First-principles data

[rev-vdW-DF2] POCl (P4/nmm, No. 129): calculated electronic band gap = 1.00 eV
[evGW@r²SCAN] ZnTlAlSe3Te (P1, No. 1): calculated electronic band gap = 1.67 eV